DFT results

Within DFT-r2SCAN, an O atom (bonded to 2 In, 1 Ga and 1 Zn; 2.84 Å from the defect) at interstitial H (charge -1; as H on metal; nearest metals Ga at 1.6 Å, In at 2.0 Å, Ga at 2.9 Å, Ga at 3.1 Å and Ga at 3.1 Å) in low-density non-crystalline InGaZnO4 (mass density 5.24 g/cm³) (remark: not checked against measurements; a learned potential made the glass; usually not the lowest form at this charge; without the cell's charged background, about 0.2 eV higher per unit of positive charge; with the core hole its sign may differ) is found to have an initial-state O 1s core-level binding energy shift relative to the O average in the defect-free film of 0.35 eV and a ΔE_B(O 1s, initial state) with respect to the same site in the defect-free cell of -0.24 eV.